First-principles data

RPBE gives a single Ru adatom on bare tetragonal W2N(001), of the β-Mo2N type (unreacted with the surface) (remark: the same calculation in r2SCAN+rVV10 missed its lab check; rests on an intact structure that is metastable against reacting with the surface; the surface is metastable, as it has a lower form) a binding energy against the free atom (positive if bound) of 5.11 eV.